* KNaS [P4/nmm], temperature: 300: Boltzmann equation in PET-MAD (on a structure that the potential relaxed and DFT didn't) free path beyond which half of the heat is carried at 300 K by the Boltzmann equation in a learned potential 10.1 nm